First-principles data

Formula & Space group & Method & Result \\
\hline
Ba1 S4 Sr3 & Pm-3m & r²SCAN+D4+SOC & formation energy -2.5 eV atom⁻¹ \\
LuAlWO6 & P312 & DFT-PBEsol & static k value 24 \\